Compound  System  Method  Remark  Activation energy relative to the separately adsorbed reactants [eV]
the reaction MoH2Cp2* + O* → MoH2(Cp)* + cyclo[CH(O)CHCHCHCH]* on Mo(321) precovered with 10.8 O per nm²  1.67 nm² cell  optB88-vdW//rev-vdW-DF2  the same calculation in rev-vdW-DF2 missed its lab check on clean surfaces' barriers; an adsorbate's ring lies on the surface, and has nearly left its metal; an adsorbed state may be short-lived; it may split as it lands; the barrier may be far too high, as the path may not begin at the reactant's lowest pose; the layer rearranges into a higher form than its reference, and a lower one may exist; the barrier may be too low, as DFT didn't follow the whole path; DFT didn't follow the whole path  2.84
surface reaction CH$_{2}$CHCHCH* + O* ⟶ CH$_{2}$CHCCH* + OH* on the Ir(100) slab  -  rev-vdW-DF2  this method missed its lab check  1.31
surface reaction Ta(CH$_{3}$O)(NH$_{2}$)(ads) + H(ads) → Ta(NH$_{2}$)(ads) + CH$_{3}$OH(ads) on N-terminated ε-TaN(10-11)  -  RPBE//rev-vdW-DF2  the saddle is only one stage's, and another may be higher; DFT didn't follow the whole path  3.04
the reaction BF* + H* → HF* + B* on Pt(111)  -  optB88-vdW//rev-vdW-DF2  the same calculation in rev-vdW-DF2 missed its lab check; the saddle is only one stage's, and another may be higher; DFT didn't follow the whole path  2.34
the reaction Ta(CH3)3Cl2* + Si* → Ta(CH3)3Cl* + SiCl* on Si-terminated TaSi2(10-12) precovered with 11.8 Si per nm²  1.53 nm² cell  r2SCAN+rVV10//rev-vdW-DF2  the same calculation in rev-vdW-DF2 missed its lab check on clean surfaces' barriers; the surface itself rearranges; the saddle has no imaginary mode on a rigid slab; the barrier may be too low, as DFT didn't follow the whole path; DFT didn't follow the whole path  1.16
the reaction Ru(C2H5)Cp(CO)2* + O* → Ru(C2H4)Cp(CO)2* + OH* on Ru(0001) precovered with 7.5 O per nm²  1.59 nm² cell  r2SCAN+rVV10//rev-vdW-DF2  the same calculation in rev-vdW-DF2 missed its lab check on clean surfaces' barriers; an adsorbed state may be short-lived  1.86
step Al(CH$_{3}$)$_{2}$Cl* + ZrCl$_{4}$* → Al(CH$_{3}$)$_{2}$Cl$_{2}$* + ZrCl$_{3}$* on ZrAl$_{3}$(110) (D0_23 structure, Al-terminated)  -  r2SCAN+rVV10//rev-vdW-DF2  the same calculation in rev-vdW-DF2 missed its lab check; the saddle is only one stage's, and another may be higher; DFT didn't follow the whole path  1.45
reaction Ni(Me-amd)2* + H* → Ni(Me-amd)* + HMe-amd* on Al-terminated Ni2Al3(10-11)  HMe-amd: N,N'-dimethylacetamidine, Me-amd: N,N'-dimethylacetamidinate  RPBE//rev-vdW-DF2  the saddle is only one stage's, and another may be higher; a lower path, on which other bonds change too, may exist; the barrier may be far too high, as the path may not begin at the reactant's lowest pose; DFT didn't follow the whole path  1.74